Computed values

[r²SCAN] Sn_Ga point defect close to the interface of amorphous HfO2 on amorphous InGa3Zn2O8, a-InGa3Zn2O8 side of interface 1, d = 1.2 Å (remark: one site in one model; one charge is only metastable; includes a wider rearrangement of the stack; the same calculation in HSE06 missed its lab check): E(+1/0) − EV, with EV of amorphous InGa3Zn2O8 = 3.66 eV, E(+1/-1) − EV, with EV of amorphous InGa3Zn2O8 = 2.92 eV
[HISS] Ge on Ga's site near the interface of amorphous Al2O3 on amorphous InGa3Zn2O8, 0.6 Å into the amorphous InGa3Zn2O8 from interface 1, at a site bonded to 4 O (remark: one site in one model; a metastable level in HSE06; the glass itself may hold the carrier; the same calculation in HSE06 missed its lab check): E(0/-1) − EV, with EV of amorphous InGa3Zn2O8 = 3.45 eV